First-principles data

1. amorphous Ga-Zn oxide (Ga:Zn = 5:1), O atom (bonded to 2 Ga and 1 Zn; 3.58 Å from the defect) at interstitial H (charge +1; as a hydroxyl; nearest metals Ga at 2.3 Å, Ga at 2.8 Å, Ga at 2.9 Å, Zn at 2.9 Å and Ga at 3.1 Å): LAK on r²SCAN geometries (remark: such values missed their lab check; a learned potential made the glass) ¹⁷O quadrupolar coupling constant C_Q 4.96 MHz
2. amorphous InGaZnO4 of low density (5.24 g/cm³), O atom (bonded to 3 In and 1 Zn; 3.64 Å from the defect) at an O vacancy with one H 2.8 Å away (charge -1; as H on metal; the missing O was bonded to 2 Ga and 2 Zn; the metals nearest to the vacant site are Ga at 1.5 Å, Ga at 1.6 Å, Zn at 2.5 Å, Zn at 2.8 Å and Ga at 3.6 Å): LAK on r²SCAN geometries (remark: such values missed their lab check; a learned potential made the glass; metals trap two of the electrons, and in HSE06 such forms are almost never as stable as charge +1; the sign means little, as η is near 1) ¹⁷O quadrupolar coupling constant C_Q 2.30 MHz
3. amorphous oxide with a metal composition of In:Ga:Zn = 2:3:1, O atom (bonded to 1 In and 2 Ga; 3.49 Å from the defect) at an O vacancy (charge 0; the missing O was bonded to 1 In and 2 Ga; nearest metals In at 1.6 Å, Ga at 1.8 Å, Ga at 2.1 Å, In at 2.9 Å and In at 3.6 Å): LAK on r²SCAN geometries (remark: such values missed their lab check; a learned potential made the glass) ¹⁷O quadrupolar coupling constant C_Q -3.26 MHz
4. non-crystalline Ga-Zn oxide of metal composition Ga:Zn = 1:2, O atom (of a hydroxyl; neighbours Ga at 1.87 Å (which has 4 O), Zn at 2.03 Å (4 O); H at 0.976 Å; 0.98 Å from the defect) at interstitial H (charge -1; as a hydroxyl; nearest metals Ga at 2.3 Å, Zn at 2.4 Å, Ga at 2.6 Å, Ga at 2.7 Å and Zn at 2.8 Å): r²SCAN (remark: such values missed their lab check; a learned potential made the glass; it may ionize in a larger cell; metals trap two of the electrons, and in HSE06 such forms are almost never as stable as charge +1) ¹⁷O quadrupolar coupling constant C_Q 6.94 MHz, η (EFG) 0.55
5. non-crystalline In-Ga oxide of metal composition In:Ga = 3:1, O atom (neighbours In at 2.12 Å (which has 5 O), In at 2.21 Å (5 O), In at 2.21 Å (6 O), In at 2.23 Å (6 O); 2.67 Å from the defect) at an O vacancy (charge 0; the missing O was bonded to 4 In; nearest metals In at 1.8 Å, In at 2.0 Å, In at 2.4 Å, In at 2.6 Å and In at 3.3 Å): HSE06 on r²SCAN geometries (remark: such values missed their lab check; a learned potential made the glass; it may ionize in a larger cell; the sign means little, as η is near 1) ¹⁷O quadrupolar coupling constant C_Q -1.37 MHz, η (EFG) 0.93
6. non-crystalline In-Ga oxide of metal composition In:Ga = 2:1, O atom (bonded to 4 In at 2.11 to 2.37 Å), non-defective cell, melt-quench realization 8: r²SCAN (remark: such values missed their lab check; a learned potential made the glass) ¹⁷O quadrupolar coupling constant C_Q 1.93 MHz, η (EFG) 0.50
7. amorphous oxide with a metal composition of In:Ga:Zn = 1:3:2, O atom (bonded to 2 Ga and 1 Zn; 2.90 Å from the defect) at an O vacancy (charge 0; the missing O was bonded to 2 Ga and 1 Zn; nearest metals Ga at 1.5 Å, Ga at 1.5 Å, Zn at 2.0 Å, Ga at 2.9 Å and Zn at 3.5 Å): r²SCAN (remark: such values missed their lab check; a learned potential made the glass) ¹⁷O quadrupolar coupling constant C_Q 5.54 MHz, η (EFG) 0.62
8. amorphous oxide with a metal composition of In:Ga:Zn = 2:1:3, O atom (bonded to 2 In and 1 Zn; 2.91 Å from the defect) at interstitial H (charge -1; as H on metal; nearest metals Ga at 1.6 Å, In at 1.9 Å, Zn at 2.7 Å, Zn at 3.0 Å and Ga at 3.2 Å): r²SCAN (remark: such values missed their lab check; a learned potential made the glass; usually not the lowest form at this charge) ¹⁷O quadrupolar coupling constant C_Q 4.74 MHz, η (EFG) 0.55
9. non-crystalline Ga-Zn oxide of metal composition Ga:Zn = 2:1, O atom (bonded to 2 Ga and 1 Zn; 3.23 Å from the defect) at interstitial H (charge +1; as a hydroxyl; nearest metals Ga at 2.4 Å, Ga at 2.6 Å, Zn at 2.6 Å, Ga at 2.6 Å and Zn at 3.2 Å): LAK on r²SCAN geometries (remark: such values missed their lab check; a learned potential made the glass) ¹⁷O quadrupolar coupling constant C_Q 5.02 MHz
10. non-crystalline In-Ga oxide of metal composition In:Ga = 1:1, O atom (bonded to 3 In and 1 Ga at 1.94 to 2.38 Å), non-defective cell, melt-quench realization 6: r²SCAN (remark: such values missed their lab check; a learned potential made the glass) ¹⁷O quadrupolar coupling constant C_Q -2.01 MHz, η (EFG) 0.67
11. amorphous In-Ga-Zn oxide (In:Ga:Zn = 10:1:1), O atom (bonded to 3 In and 1 Ga; 3.28 Å from the defect) at an O vacancy (charge +2; the missing O was bonded to 4 In; nearest metals In at 2.3 Å, In at 2.5 Å, In at 2.5 Å, In at 3.1 Å and In at 3.6 Å): LAK on r²SCAN geometries (remark: such values missed their lab check; a learned potential made the glass) ¹⁷O quadrupolar coupling constant C_Q 3.23 MHz
12. amorphous oxide with a metal composition of In:Ga:Zn = 1:2:1, O atom (bonded to 1 Ga and 2 Zn; 2.93 Å from the defect) at an O vacancy holding two H (charge +2; as one H on metal and a hydroxyl; the missing O was bonded to 1 In, 1 Ga and 1 Zn; nearest metals Zn at 1.9 Å, Ga at 2.1 Å, In at 2.9 Å, Ga at 3.3 Å and Ga at 3.3 Å): LAK on r²SCAN geometries (remark: such values missed their lab check; a learned potential made the glass) ¹⁷O quadrupolar coupling constant C_Q 4.61 MHz